Calculated properties

We ran r2SCAN+rVV10 on Si2H6 adsorbed on Cl-terminated Si(100)-(2×1) with one Cl per dimer atom (not dissociated, surface concentration 0.85E14 cm-2) (remark: at best metastable, as a reacted form is lower in r2SCAN+rVV10) and found that its surface distortion energy is 0.00 eV, its energy cost of distorting the adsorbate from its free geometry to its adsorbed geometry is 0.00 eV, its adsorbate-slab interaction energy, excluding deformation energies is -0.23 eV and its non-local van der Waals contribution to the adsorption energy is -0.17 eV.

When the reaction AlH(N(CH3)2)* → Al(N(CH3)2)* + H* on Al-terminated RuAl(100) is calculated with harmonic transition-state theory on rev-vdW-DF2 (remark: this method missed its lab check on barriers), the log10 of the forward rate constant in s⁻¹ at 200 °C is 3.7, the log10 of the forward rate constant in s⁻¹ at 300 °C is 5.4, the log10 of the forward rate constant in s⁻¹ at 400 °C is 6.6 and the log10(k_rev/s⁻¹) at 300 °C, per site at unit coverages is 10.0.

When dissociation of adsorbed SiF2I into SiF2* and I* on Si-terminated TaSi2(10-12) is calculated with harmonic transition-state theory on RPBE//rev-vdW-DF2, the log10 of the forward rate constant in s⁻¹ at 200 °C is 11.1, the log10 of the forward rate constant in s⁻¹ at 300 °C is 11.4 and the log10 of the forward rate constant in s⁻¹ at 400 °C is 11.6.

When the reaction O-H* + Ru(EtCp)2 → O-Ru(EtCp)* + EtCpH (Ru(EtCp)2 = bis(ethylcyclopentadienyl)ruthenium) at a full inhibitor layer of CF3COOH (bound by CF3COOH + OH* → C2O2F3* + H2O; 3.4 per nm²), less one molecule per cell, on amorphous SiO2 with 4.1 OH per nm² (1.45 nm² cell, gas at 10 Pa) is calculated with transition-state theory on ωB97M-V//r2SCAN+rVV10 (remark: not checked against measurements; one patch of a glass that a learned potential made; the separated products may be too high; the slab has a lower form; with estimated vibrations), the Arrhenius-form activation energy for release of the gaseous product from the surface at 250 °C is 0.83 eV and the log10 of the first-order rate constant for desorption of the gaseous product in s⁻¹ at 250 °C is 9.7.

When the gas-phase dissociative ionization e⁻ + RuO(OH) → RuO⁺ + OH + 2 e⁻ is calculated with PBE0-D3(BJ)//ωB97X-D3(BJ) (remark: not checked against measurements; a ground state's spin is unsure), the thermochemical threshold at 0 K is 12.35 eV.

We ran r2SCAN+rVV10 on the CoSi2/Al0.75Sc0.25N/CoSi2 stack in short circuit ((0001)-oriented wurtzite film, Si-terminated (111) electrodes) (8 cation planes thick, ordered alloy with zigzag chains of the rarer cation, fluorite-type CoSi2 strained to fit the film, abrupt single-domain model, at the interface that the polarization points away from) (remark: not checked against measurements; an electrode reconstructed) and found that its 2D density of Sc(film)···Co(electrode) close contacts is 2.8 per nm², its minimum d(Sc–Co) across the interface (film Sc, electrode Co) is 2.98 Å and its average Sc(film)–Co(electrode) contact distance is 2.98 Å.

When the TED in indium nitride [#186] (Burgers vector 1/3⟨11-20⟩, line along [0001], glide plane (1-100), core structure: 4 ring, dipole array with cores 20 Å apart) is calculated with DFT-r2SCAN (remark: not checked against measurements), the lower bound of the signed atomic volume change (Voronoi, vs. bulk) at the core is -7.2 % and the maximum change in atomic Voronoi volume relative to bulk at the dislocation core is 9.3 %.

We ran PBE0-D3(BJ)/SMD//B3LYP-D4 on Si–H bond cleavage in SiHF2-H by F⁻ in aqueous solution (3 extra explicit H2O, [etchant] = 1 M, associative pathway) (remark: this method missed its lab check; no saddle was found, so a constrained structure stands in for it) and found that its G(TS1) − G(separated reactants) for Si–F formation at 25 °C is 30.5 kJ mol⁻¹.

We ran r2SCAN+rVV10 on the reaction Hf(SCH3)3* + F* → Hf vacancy + HfF(SCH3)3(g) at a top Hf atom (originally bonded to 6 F) on (100) HfF4 surface (surface unit cell of 1.52 nm²) (remark: not checked against measurements; a state may be metastable) and found that its desorption energy (E_des) of the etch product is 4.11 eV.

When the reaction MoCl4* → MoCl3* + Cl* on Mo(110) precovered with 10.7 H per nm² (1.12 nm² cell) is calculated with harmonic transition-state theory on rev-vdW-DF2 (remark: this method missed its lab check on clean surfaces' barriers; may be too fast, as any rise to the separated fragments isn't counted), the log10 of the reactive sticking coefficient at 300 °C, neglecting site blocking by the layer is 0.0.

When a Cr-for-Ga substitution in gallium arsenide (spin state with total moment 2 μB for defect charge +1 and 3 μB for defect charge 0) is calculated with HISS (remark: may be a broken-symmetry spin state; such values missed their lab check), the vertical emission energy for radiative electron capture at charge state +1 is 1.55 eV and the vertical optical transition energy for hole ionization at q = +1 is 0.17 eV.

When cyclo[C(C)CCCCHCH] adsorbed on Ru(10-15) is calculated with r2SCAN+rVV10//rev-vdW-DF2 (remark: the same calculation in rev-vdW-DF2 missed its lab check), the formation energy w.r.t. CH4(g) + H2(g) is 8.71 eV.